Formula & Case & Method & Remark & Result \\
\hline
amorphous SiO2 film surface carrying 4.1 fluorine atoms per nm² & etch step (*O)2SiF2 + Cl(g) → (*O)SiClF2 + *O• (Cl• breaking the Si-O back bond, from the Si side), four-coordinate silicon site, initial bond distances 1.56 and 1.58 Å to fluorine, 1.60 and 1.61 Å to oxygen, 1.45 nm² cell & HSE06-D3(BJ)//r2SCAN+rVV10 with a CCSD(T) cluster correction & this method missed its lab check on barriers; a lower path may exist; one patch of a glass that a learned potential made; one site of one small amorphous model; semilocal DFT tends to lower or remove radicals' barriers; the surface is metastable, as it has a lower form & intrinsic barrier from the adsorbed state 2.23 eV; energy barrier for the back reaction 0.59 eV; overall barrier height, max(Ej − Ei) for state j after state i 2.23 eV \\
slab of Ge(111) whose top-layer atoms are each capped with one H & etch step (*Ge)GeH2F + H2O(g) → *GeH + GeH2F(OH)(g) (H2O breaking the last Ge-Ge back bond), computational cell spanning 1.25 nm² in the surface plane & HSE06-D3(BJ)//r2SCAN+rVV10 with a ωB97M-V cluster correction & r2SCAN+rVV10 missed its lab check on barriers & ΔE‡ relative to the adsorbed reactants 1.73 eV; TS energy relative to isolated reactants 1.40 eV; activation energy of the reverse reaction starting from the adsorbed products 1.33 eV; effective barrier (largest energy rise from an earlier to a later state along the pathway, including desorption) 1.73 eV \\
otherwise clean silicon (001) surface with (2×1) terraces separated by rebonded SB steps & reaction PH2* → PH* + H* (decomposition of an adsorbed fragment; the group's H moves to a surface Si atom that is three or more bonds from its site, and its P atom bonds to a surface Si atom that is bonded to its site) at two neighbouring rebonded atoms at a step's foot (Si-PH2 and Si-H), cell cross-section 4.73 nm² parallel to the surface & HSE06-D3(BJ)//r2SCAN+rVV10 & r2SCAN+rVV10 missed its lab check on barriers; a bare dimer is flat rather than buckled in some state; a spin crossing wasn't calculated; the steps were kept buckled, though a level form with spins is lower in some methods & ΔE‡ 1.33 eV; activation energy for the back reaction 1.98 eV \\